First-principles data

[HSE06+D3] orthorhombic bismuth tribromide in Cmcm, no. 63: calculated band gap = 2.9 eV
[DFT-r2SCAN] orthorhombic Pd₆SiP in Amm2, no. 38: net magnetic moment = 0.0 μB per atom